Computed values

Pb4Hf2TiSnO12 (space group Imm2) by B3LYP (remark: doubtful: it includes the strain energy of another functional's geometry) → mixing enthalpy with respect to Amm2 Pb2HfTiO6 and Amm2 Pb2HfSnO6 -0.306 meV/atom